First-principles data

V3LaO6 [P21/c, monoclinic]; r2SCAN+U; largest atomic moment 1.55 μB; lead of parallel spins over the best other order -8 meV per magnetic atom
Bi2Ni2O5 [P2]; r2SCAN+U+rVV10; density 7.98 g/cm³; energy above competing phases 57 meV/atom